Simulation summary

Zn2Co (#12) | r²SCAN | mean Zn-site bond distance (CN = 12): 2.645 Å
Zn3CdBi (P21/m) | GGA-PBEsol | mean Zn-site bond distance (CN = 12): 3.003 Å